According to DFT-PBEsol, CsCuCdSeS [C2/m, monoclinic] (remark: doubtful: the cell and its end members may not have kept one structure) has a formation energy referenced to the Cmme phases of CsCuCdSe2 and CsCuCdS2 of 2.991 meV atom⁻¹.